{"formula": "YInGaAlN4", "sg": "Pm", "xc": "HSE", "mean Ga–neighbor distance (4 nearest neighbors) [Å]": 1.986, "mean In–neighbor distance (4 nearest neighbors) [Å]": 2.162}
{"formula": "InGaB3As5", "sg": "Cm", "xc": "r²SCAN", "mean Ga–neighbor distance (4 nearest neighbors) [Å]": 2.408, "mean B–neighbor distance (4 nearest neighbors) [Å]": 2.143}
{"formula": "Ag3In2GaTe6", "sg": "C2", "xc": "r²SCAN", "mean Ga–neighbor distance (4 nearest neighbors) [Å]": 2.659, "mean In–neighbor distance (4 nearest neighbors) [Å]": 2.833}
{"formula": "Al3GaN2PAs", "sg": "Cm", "xc": "r²SCAN", "mean Ga–neighbor distance (4 nearest neighbors) [Å]": 2.213, "mean Al–neighbor distance (4 nearest neighbors) [Å]": 2.152}
{"formula": "CaGa4O7", "sg": "C2/c", "xc": "r²SCAN", "mean Ga–neighbor distance (4 nearest neighbors) [Å]": 1.845}
{"formula": "In2AlGa3P6", "sg": "P1", "xc": "r²SCAN", "mean Ga–neighbor distance (4 nearest neighbors) [Å]": 2.374}
{"formula": "Ga2B2As3Sb", "sg": "Cm", "xc": "r²SCAN", "mean Ga–neighbor distance (4 nearest neighbors) [Å]": 2.458}